[r2SCAN+rVV10] rhombohedral Br8 Cd1 K3 Na3 in R-3m: field gradient Vzz (K) = -1.25 ×10²¹ V/m², field gradient's asymmetry (K) = 0.11, quadrupole coupling size (K) = 1.82 MHz, highest NQR line (K) = 0.913 MHz, field gradient Vzz (Na) = 0.21 ×10²¹ V/m², field gradient's asymmetry (Na) = 0.34
[r2SCAN] FeRhAs4 in P2/m: calculated band gap = 0.00 eV
[r2SCAN] orthorhombic Bi1 N1 Sc4 Sn1 in Cmcm (remark: metallic, and in good metals electrons carry most of the heat): bulk over shear modulus = 1.89, longitudinal sound speed = 4.96 km/s, transverse sound speed = 2.77 km/s, mean sound speed = 3.08 km/s, Debye temperature = 334 K, minimum lattice thermal conductivity = 0.77 W/(m K)
[r2SCAN+rVV10] triclinic S3 Si1 Tl2 in P-1: mean Bader charge (Tl) = 0.63 e, mean Bader charge (Si) = 2.68 e, mean Bader charge (S) = -1.31 e
[HSE06] triclinic C6H20CuMnO16 in P-1: sizes of the largest moments within atomic spheres (Mn) = 4.29 μB, sizes of the largest moments within atomic spheres (Cu) = 0.78 μB
[HSE06] C10H8Cl2MnN2 in Pban: calculated least direct gap = 2.91 eV
[r2SCAN+rVV10] triclinic Cs2(C6HO4Cl2)2(C6H2O4Cl2)·6H2O in P-1: bulk modulus = 22 GPa
[r2SCAN shifted to the HSE06 gap] La2ZrS5 in Pnma: calculated onset above band gap = 0.50 eV, onset of direct absorption at 10 per μm = 2.98 eV, direct absorption at 589 nm = 0.039 per μm, efficiency of an ideal solar cell 0.5 μm thick by direct absorption = 12.0 %
[r2SCAN] tetragonal Mo1 Ti1 V2 in P4/mmm: interband ε2 (3 eV) = 22, interband ε2 (5 eV) = 11
[HSE06] triclinic C10H14B2CdCl4N2O4 in P-1: calculated least direct gap = 4.12 eV, calculated band gap with spin-orbit coupling = 4.12 eV
[r2SCAN] monoclinic Ir4 Sc7 Y3 in C2/m: states at the Fermi level = 1.14 per eV per atom
[r2SCAN] orthorhombic In1 Sb1 Ti6 in Amm2: elastic constant (C44) = 31.3 GPa, elastic constant (C55) = 50.5 GPa, elastic constant (C66) = 50.8 GPa
[r2SCAN+U] monoclinic Al1 Fe1 Li4 O6 in C2: electron mass (along b) = 7.1 m_e, electron mass (at 2° from a) = 9.4 m_e, electron mass (at 2° from the normal to the ab plane) = 22 m_e
[r2SCAN] β-calcium (remark: elastically unstable): elastic constant (C11) = 15.7 GPa, elastic constant (C12) = 18.1 GPa, elastic constant (C44) = 10.6 GPa
[r2SCAN] rhombohedral Al1 Ba2 O6 Te1 in R-3m: distance to the next valence band = 1.65 eV
[r2SCAN+U] trigonal F6 Fe1 Li1 Mn1 in P321: electron density of states mass = 33 m_e, effective density of conduction states at 300 K = 4.8e+21 per cm³, distance to the next conduction band of its spin = 0.00 eV, distance to the conduction bottom of the other spin = 3.16 eV, hole mass = 10 m_e, hole density of states mass = 6.4 m_e
[r2SCAN] orthorhombic Co1 Sn1 Y1 in Pnma: plasma frequency = 1.49 eV, rms Fermi velocity = 1.86 ×10⁵ m/s, resistivity times mean free path = 45.8 ×10⁻¹⁶ Ω m², lowest plasma frequency = 1.32 eV, highest plasma frequency = 1.61 eV, resistivity times mean free path along best axis = 42.2 ×10⁻¹⁶ Ω m²
[r2SCAN+rVV10] triclinic C12H14N4S2 in P-1: mean Bader charge (C) = 0.34 e, mean Bader charge (H) = 0.06 e, mean Bader charge (N) = -1.28 e, mean Bader charge (S) = 0.10 e
[r2SCAN] orthorhombic Ir1 Pd5 Ti2 in Pbam: mean Bader charge (Ti) = 1.59 e, mean Bader charge (Ir) = -0.83 e, mean Bader charge (Pd) = -0.47 e
[r2SCAN+rVV10] monoclinic C2H2N4O2 in P21/c: nearest neighbours (H–N) = 1.04 Å, nearest neighbours (C–H) = 1.08 Å, nearest neighbours (O–N) = 1.22 Å, nearest neighbours (C–N) = 1.32 Å
[r2SCAN+rVV10] Ag2PbCl6 in C2/c: formation energy = -0.83 eV/atom
[r2SCAN] hexagonal Ga2 La1 Ru3 in P6/mmm: bulk modulus = 153 GPa
[r2SCAN+rVV10] rhombohedral Cl6 Cs1 Rb2 Tl1 in R-3: mean electron effective mass = 1.40 m_e
[r2SCAN] tetragonal Ag1 Al7 La2 in P-4m2: mean Bader charge (La) = 1.36 e, mean Bader charge (Ag) = -1.39 e, mean Bader charge (Al) = -0.19 e